{"compound": "Fe7Co5NiPt", "space_group": "Amm2", "method": "MACE-MPA-0 (machine-learned potential)", "remark": "doubtful: the cell and its end members may not have kept one structure", "E_mix (ref. Fe7Co5Ni2 and Fe7Co5Pt2, both Cmmm) [meV/atom]": -2.163}